Computed values

In₄Al₂PBi₅ (space group P3m1) | PET-OMAD-S (machine-learned potential) | bulk modulus 39 GPa
Ti6CoSe2 (space group P-62m) | MACE-MPA-0 (machine-learned potential) | bulk modulus 133 GPa
Al₂Ga₂GeSb₂Te (space group C2) | MACE-MPA-0 (machine-learned potential) | bulk modulus 49 GPa
MoCoNi₂Al₂ (space group I4/mmm) | PBEsol | bulk modulus 201 GPa
Cd2GeO4 (space group I-42m) | MACE-MPA-0 (machine-learned potential) | bulk modulus 61 GPa
ZrAgSi (space group P6̄m2) | PBEsol | bulk modulus 142 GPa
CaZn₄O₅ (space group I4/mmm) | MACE-MPA-0 (machine-learned potential) | bulk modulus 140 GPa
Na₂ScBiS₄ (space group P2/m) | PBEsol | bulk modulus 49 GPa